First-principles data

[PBEsol] Heusler AlCu₂Ti: density of states within about 0.2 eV of the Fermi energy = 0.422 states/eV per atom, Fermi velocity averaged over the Fermi surface = 4.985 10⁵ m/s
[HSE06] Ti₂PdN (titanium palladium nitride) (space group P6₃/mmc): density of states within about 0.2 eV of the Fermi energy = 0.593 states/eV per atom
[HSE06] Ti-Zn-Ga compound Ti₃Zn₂Ga (space group Cmmm): density of states within about 0.2 eV of the Fermi energy = 0.645 states/eV per atom
[LDA] Ti-Nb-Ga compound TiNbGa₆ (space group P4/mmm): density of states within about 0.2 eV of the Fermi energy = 0.223 states/eV per atom
[AM05] Pt2Au (space group P-3m1): density of states within about 0.2 eV of the Fermi energy = 1.192 states/eV per atom, Fermi velocity averaged over the Fermi surface = 4.053 10⁵ m/s, directionally averaged bare plasma frequency = 6.910 eV, free-carrier plasma energy in the ab plane = 7.298 eV, free-carrier plasma energy in the c direction = 6.059 eV, directionally averaged resistivity–mean free path product = 5.684 10⁻¹⁶ Ω m²
[HSE06] Ta-Ti-Au compound TaTi₃Au₂ (space group Amm2): density of states within about 0.2 eV of the Fermi energy = 0.685 states/eV per atom, polycrystalline shear modulus in the Voigt-Reuss-Hill approximation = 48.53 GPa, VRH Young's modulus = 132.2 GPa, polycrystalline Poisson's ratio ν (Hill average) = 0.362, polycrystalline longitudinal sound velocity = 4.388 km/s, polycrystalline transverse sound velocity = 2.042 km/s
[mBEEF] Zr₂CdC (zirconium cadmium carbide) (space group P6₃/mmc): density of states within about 0.2 eV of the Fermi energy = 0.628 states/eV per atom
[BEEF-vdW] Sc-Pt-Pd-In compound ScPtPdIn (space group F4̄3m): density of states within about 0.2 eV of the Fermi energy = 0.504 states/eV per atom, Fermi velocity averaged over the Fermi surface = 6.387 10⁵ m/s
[r2SCAN+rVV10] WReS3Te (space group P3m1): density of states within about 0.2 eV of the Fermi energy = 0.379 states/eV per atom
[r2SCAN] Ti₂ZnN (titanium zinc nitride) (space group P6₃/mmc), +2.4% uniaxial strain along [1-100]: density of states within about 0.2 eV of the Fermi energy = 0.456 states/eV per atom, E_strain = 6.268 meV per atom, uniaxial stress (+ tensile, − compressive) = 6.586 GPa
[LDA] MnCd₃O₄ (manganese cadmium oxide) (space group Pmmm), on the lattice of MgCd3O4: density of states within about 0.2 eV of the Fermi energy = 0.151 states/eV per atom, degree of spin polarisation around EF = 85.00 %, highest spin magnetic moment among all atomic sites = 4.644 Bohr magnetons
[SCAN] Li-Ag-Al compound LiAgAl₂ (space group P4/mmm), on the lattice of PdAgAl2: density of states within about 0.2 eV of the Fermi energy = 0.277 states/eV per atom, Fermi velocity averaged over the Fermi surface = 9.240 10⁵ m/s
[LDA] anti-CdI2-type dititanium oxide (space group P3̄m1), -2% uniaxial strain along [1-100]: density of states within about 0.2 eV of the Fermi energy = 0.367 states/eV per atom, Fermi velocity averaged over the Fermi surface = 3.765 10⁵ m/s, E_strain = 4.156 meV per atom, uniaxial stress (+ tensile, − compressive) = -5.710 GPa
[HSE06] Pd₄Ca₂SiGeAs₂ (space group Amm2): density of states within about 0.2 eV of the Fermi energy = 0.318 states/eV per atom
[LDA] layered perovskite VSr₂O₄: density of states within about 0.2 eV of the Fermi energy = 0.339 states/eV per atom, degree of spin polarisation around EF = 78.25 %, highest spin magnetic moment among all atomic sites = 0.554 Bohr magnetons
[LDA (VWN)] Heusler HfRu2Sn (space group Fm-3m): density of states within about 0.2 eV of the Fermi energy = 0.123 states/eV per atom